Pb₂SnSSe₂ (space group P-3m1), +2% biaxial strain in the (10-10) plane by BEEF-vdW -> calculated smallest valence-to-conduction band gap at the same k-point 0.398 eV
LiSr2NSe (space group P4/mmm) by PBEsol+D3 -> minimum optical phonon frequency ω_min at the Γ point (imaginary modes negative) 51.72 cm^-1
orthorhombic tridymite (SiO₂) (space group C222₁), -0.5% biaxial strain in the (001) plane by PET-OMat-S (machine-learned potential) -> E_strain 0.186 meV/atom, direction-averaged in-plane stress σip (positive for tension) -0.374 GPa
Li2Al (space group Cmcm) by GGA-PBEsol -> heat of formation -0.16 eV atom⁻¹